Simulation summary

Hf(NH3)F2* → HfF2* + NH3* on Hf/N-terminated HfN(100) by rev-vdW-DF2 => Hf-N distance in the transition state (breaking bond) 3.09 Å, magnitude of the transition state's imaginary frequency (rigid slab) 152 cm-1, net Bader charge on the adsorbate in the transition state -0.29 e, zero-point correction to the forward barrier -0.04 eV